Task: estimate the vdW-DF-C09 result for TiAu5As (P4/mmm).
Answer: magnetic moment 0.06 μB per atom

Q: What does LDA give for cubic potassium iron oxide (KFeO3) (Pm-3m, #221) (magnetic configuration: parallel)?
A: The magnetic moment is 0.74 μB per atom.

Q: What does PBEsol give for hexagonal U-Co-Al compound UCoAl4 (P-62m, #189) (ε_[0001] = +3%, uniaxial)?
A: The magnetic moment is 0.29 μB per atom.

Task: estimate the PBEsol result for trigonal cobalt palladium germanide (Co3Pd2Ge3) (P3m1, #156) (in the Co3Pd2Ni3 lattice).
Answer: magnetic moment 0.25 μB per atom